Computed values

Within r2SCAN, a (110)-oriented orthorhombic Al2 Fe3 Si4 surface in Cmcm, #63 (nonmagnetic calculation) is found to have a work function Φ of 4.68 eV.